DFT results

* RbCuMn2Cl8 in P-3: HSE06 maximum magnitude of the atomic-sphere moment μ(Mn) 4.20 μ_B, maximum magnitude of the atomic-sphere moment μ(Cu) 0.76 μ_B, maximum magnitude of the atomic-sphere moment μ(Cl) 0.10 μ_B
* CuC4N2H4Cl2 in C2/m: HSE06 maximum magnitude of the atomic-sphere moment μ(Cu) 0.69 μ_B
* CsUIrO₆ in Imma: HSE06 maximum magnitude of the atomic-sphere moment μ(Ir) 0.67 μ_B
* CrUO4 in Pbcn: HSE06 maximum magnitude of the atomic-sphere moment μ(Cr) 2.43 μ_B, maximum magnitude of the atomic-sphere moment μ(U) 0.94 μ_B; vs lab value: ordered moment = 2.4 μB (for Cr)
* Ca2FeSbO6 in P21/c: HSE06 maximum magnitude of the atomic-sphere moment μ(Fe) 4.07 μ_B
* KVCl5 in Imm2: HSE06 maximum magnitude of the atomic-sphere moment μ(V) 0.92 μ_B
* BiNiIn2S6 in P21/m: HSE06 maximum magnitude of the atomic-sphere moment μ(Ni) 0.96 μ_B
* CuZn₂Ta₂O₈ in C2/c: HSE06 maximum magnitude of the atomic-sphere moment μ(Cu) 0.78 μ_B